RPBE on rescaled r2SCAN geometries gives a free-standing (0001) nanofilm (thickness 4.1 nm) of Os in P6_3/mmc (thickness 19 ML, temperature 300 K, current direction [1-100]) (remark: not checked against measurements; a lower magnetic state may have been missed) a ballistic conductance per width (Fermi level shifted by -0.2 eV) of 61.9 G₀/nm, a ballistic conductance per width (Fermi level shifted by -0.1 eV) of 62.2 G₀/nm, a ballistic conductance per width (Fermi level shifted by +0.1 eV) of 63.7 G₀/nm and a ballistic conductance per width (Fermi level shifted by +0.2 eV) of 65.2 G₀/nm. r2SCAN+rVV10 gives β-Si3N4(0001) with 6.0 NH2 and 6.0 NH per nm², after replacing 2.0 NH2 per nm² by Br (1.50 nm² slab cell) a mean Bader charge (added Br bonded to 1 Si) of -0.75 e and a mean Br-Si bond length (added Br bonded to 1 Si) of 2.286 Å. r2SCAN-D4/SMD//B3LYP-D4 predicts that the aqueous reaction HF + Si(OH)3(OSiF2(OSi(OH)3)) → Si(OH)4 + Si(OH)3(OSiF3) (undissociated molecules at 1 mol/L in pure water, no explicit solvent) (remark: checked against only a few measurements; the continuum hydrates HF too weakly) has a Gibbs energy of reaction at 25 °C of -18.5 kJ/mol. scalar-relativistic MP2 predicts that the Ar–Ni pair (neutral atoms, isolated) (lowest state found, impact parameter b = 0, vs. E_cm) (remark: not checked against measurements) has a distance of closest approach (at 30 eV) of 1.153 Å, a distance of closest approach (at 100 eV) of 0.898 Å, a distance of closest approach (at 300 eV) of 0.693 Å, a distance of closest approach (at 1000 eV) of 0.4947 Å and a distance of closest approach (at 3000 eV) of 0.3299 Å. HSE06 on r2SCAN geometries gives F-doped β-Ga2O3 (C2/m, 2.78% of O sites substituted, 1.6×10²¹ cm⁻³) (periodic supercell, dopant charge state q = 0, site next to 3 Ga (1 on tetrahedral sites), undoped r2SCAN cell parameters, site point group m, SOC not included) (remark: not checked against measurements; another form is close in energy, and other methods may prefer it) a shift of the valence band edge on doping (aligned at the host's cores) of -0.048 eV, a spectral weight kept by the valence band edge of 93 %, a share of the valence band edge on F of 0.1 %, a shift of the conduction band edge on doping (aligned at the host's cores) of -0.288 eV, a spectral weight kept by the conduction band edge of 99 % and a share of the conduction band edge on F of 0.8 %. r²SCAN predicts that a Zn atom (bonded to 4 O; 3.11 Å from the defect) at an O vacancy (charge +2; the missing O was bonded to 1 Ga and 2 Zn; nearest metals Zn at 2.2 Å, Ga at 2.3 Å, Zn at 2.5 Å, Zn at 3.1 Å and Ga at 3.7 Å) in amorphous InGaZnO4 of low density (5.53 g/cm³) (remark: such values missed their lab check; a learned potential made the glass) has a quadrupole coupling C_Q of ⁶⁷Zn of 25.7 MHz and a field-gradient asymmetry η of 0.44. r2SCAN+rVV10 gives 3-atom Al nucleus on an Ir(111) substrate (lowest total energy among the structures sampled, no cluster-surface reaction) (remark: this method missed its lab check) a binding energy per atom against isolated adatoms (positive if bound) of 0.17 eV, an energy to detach one atom as an isolated adatom of 0.45 eV, an energy per atom relative to the bulk metal of -1.19 eV and a binding energy per atom against free atoms (positive if bound) of 4.93 eV. HSE06 gives antimony at the selenium position (SbSe) in cristobalite-like GeSe2 in I-42d (remark: not checked against measurements) a zero phonon line (hole capture at charge -1) of 1.68 eV, a relaxation energy (hole capture at charge -1) of 0.24 eV, a mean phonon energy (hole capture at charge -1) of 25 meV, a lower bound on the Huang Rhys factor (hole capture at charge -1) of 9.6, a classical barrier to nonradiative capture (hole capture at charge -1) of 2.22 eV and an emission peak if radiative (hole capture at charge -1) of 1.45 eV. r2SCAN-D4/SMD//B3LYP-D4 predicts that Si–O bond cleavage in Si(OSiH3)2(OH)-OH (a cluster model of SiO2) by HF2⁻ in aqueous solution (plus 3 explicit H2O, etchant conc. 1 M, proceeding associatively) (remark: this method missed its lab check) has a Gibbs energy of the reactant complex relative to the separated reactants (25 °C) of 1.3 kJ/mol, a Gibbs energy of the first transition state relative to the separated reactants (Si-F forms, 25 °C) of 44.8 kJ/mol, a Gibbs energy of the first intermediate relative to the separated reactants (adduct, 25 °C) of 23.0 kJ/mol, a Gibbs energy of the second transition state relative to the separated reactants (2 H transfers, 25 °C) of 27.9 kJ/mol, a Gibbs energy of the second intermediate relative to the separated reactants (adduct, 25 °C) of 24.7 kJ/mol and a Gibbs energy of the product complex relative to the separated reactants (25 °C) of 4.8 kJ/mol. PBEsol + Landauer transport gives bcc Mo asymmetric Σ75 (3 -4 0)/(2 -11 10) GB, 52.2° misorientation, with interstitial O (site at rank 135 of 142 in descending stability according to a machine-learned interatomic potential, solute atoms per area 0.67 nm⁻²) (remark: the same calculation in r2SCAN missed its lab check on pure metals' clean boundaries) a specific resistance added to the clean boundary's of 0.042 fΩ m², a specific resistance of 0.948 fΩ m², a mean electron reflection probability (incident from the (3 -4 0) grain) of 53.9 %, a mean electron reflection probability (incident from the (2 -11 10) grain) of 53.2 % and a Landauer conductance per area of 0.5649 ×10¹⁵ S/m². HSE06 on r2SCAN geometries gives an O atom (bonded to 4 In; 3.52 Å from the defect) at interstitial H (charge +1; as a hydroxyl; nearest metals In at 2.7 Å, In at 2.7 Å, In at 2.8 Å, In at 3.1 Å and In at 3.3 Å) in amorphous In2O3 (remark: such values missed their lab check; a learned potential made the glass; includes a lasting rearrangement of the glass) a quadrupole coupling C_Q of ¹⁷O of -2.55 MHz. rev-vdW-DF2 with spin-orbit coupling predicts that 2L WSe2 (3R, AbA/BcB) (-4% in-plane biaxial strain, sites labeled bottom to top, uppercase for anions and lowercase for cations) (remark: not checked against measurements) has a splitting of the top two valence bands at K of 45 meV and a mean electrostatic potential at the upper layer's atoms minus the lower's of -33.8 mV. ωB97M-V//ωB97X-D3(BJ) gives gaseous Hf(NEtMe)2 (name: bis(ethylmethylamido)hafnium) (remark: not checked against measurements; more diffuse functions might bind the anion more) an adiabatic electron affinity of 0.02 eV and an anion vertical detachment energy of 0.14 eV. RPBE//r2SCAN+rVV10 predicts that the reaction Ni(THF)2* + 2 Cl* → Ni vacancy + NiCl2(THF)2(g) at a top Ni atom (originally bonded to 5 Cl) on NiCl2 surface with (10-14) orientation (1.44 nm² slab cell) (remark: not checked against measurements) has a desorption energy of the etch product of 0.09 eV. RPBE//rev-vdW-DF2 predicts that the surface reaction C2H5(a) → CH3(a) + CH2(a) on Si-terminated MnP-structured RhSi(011) (axes b < a < c) has an activation barrier from the adsorbed reactant of 2.40 eV. ωB97X-D3(BJ) gives the transition state on the gas-phase abstraction pathway from InF3 + H to InF2 + HF (S = 1/2 pathway) a In-F distance (breaking bond) of 2.02 Å, a In-F Mayer bond order (breaking bond) of 0.65, a H-F distance (forming bond) of 1.65 Å and a H-F Mayer bond order (forming bond) of 0.20. RPBE ΔSCF on r2SCAN+rVV10 geometries predicts that a surface W atom (bonded to 10 W, and to C and F of the adsorbate; 0.2 Å above the adsorbate-free surface's top heavy atom; one of 2 alike) beside reacted hexafluorobutadiene (split into 3 × F (on W) and C4F3 (on W)) on bare W(110) (coverage 0.88 per nm²) (remark: its lab check passed, but had no case like this; other products may be lower) has a core-level W 4f7/2 binding energy (from the Fermi level, calibrated to one measured line) of 31.48 eV and a core-level W 4f7/2 binding-energy shift (relative to the substrate's own line) of 0.09 eV. ωB97M-V//ωB97X-D3(BJ) predicts that the gas-phase dissociative electron attachment e⁻ + GeMe3(OH) → GeMe2(OH) + CH3⁻ (remark: not checked against measurements) has a thermochemical threshold energy at 0 K of 3.35 eV. r²SCAN gives Al self-interstitial diffusion along the Σ5(310)[001] symmetric tilt grain boundary of CsCl-type RuAl (remark: not checked against measurements; may depend on the cell's width) a migration barrier (along [1-30]) of 2.89 eV. RPBE//rev-vdW-DF2 gives NH(ads) + O(ads) → OH(ads) + N(ads) on Si-terminated TaSi2(10-12) (remark: the surface itself rearranges) an activation barrier from the separately adsorbed reactants of 1.19 eV. ωB97X-D3(BJ) predicts that gas-phase silyl group transfer between ZrF4 and SiH4 producing Zr(SiH3)F3 and HF has a reaction entropy at 298 K and 1 bar of 24.1 J/(mol K) and a zero-point contribution to the reaction enthalpy of -0.4 kJ/mol. LDA on r2SCAN+rVV10 geometries gives a free-standing (010) film of 6 cation layers cut from antipolar orthorhombic (Pbca) HfO2 (indexed on a 10.0 × 5.2 × 5.0 Å cell, in-plane lattice relaxed, with areas as cut, bare) (remark: not checked against measurements) a surface energy (mean of both faces) of 2.05 J/m², an energy relative to the bulk monoclinic (P21/c) phase of 564.2 meV per cation, an energy of the crystal that it was cut from relative to the bulk monoclinic (P21/c) phase of 28.9 meV per cation and a magnitude of the difference between its faces' vacuum levels of 0.00 eV. r2SCAN+rVV10//rev-vdW-DF2 gives the reaction NH* → H* + N* on Mo/N-terminated β-Mo2N(001) (remark: not checked against measurements) a reaction energy (each species adsorbed separately) of -0.04 eV. CCSD(T)//ωB97X-D3(BJ) gives the gas-phase dissociative electron attachment e⁻ + Pt(PF3) → Pt⁻ + PF3 (remark: not checked against measurements; includes a large, rough spin-orbit shift) a thermochemical threshold energy at 0 K of 0.89 eV.